Computed values

Crystal & System & Theory & Remark & XPS chemical shift ΔE$_b$ of the In 3d level relative to its mean in the defect-free film [eV] \\
\hline
amorphous InGaZnO4 (cooled at 3 K/ps) & In atom (with a share of the trapped electrons; neighbours O at 2.13, 2.16, 2.20 and 2.32 Å; nearest metal Ga at 3.11 Å; 1.41 Å from the defect) at an O vacancy (charge 0; the missing O was bonded to 3 In and 1 Zn; nearest metals In at 1.4 Å, In at 2.0 Å, In at 2.7 Å, Zn at 2.7 Å and Ga at 3.1 Å) & LAK ΔSCF on r2SCAN geometries & not checked against measurements; a learned potential made the glass; it may ionize in a larger cell & -0.82 \\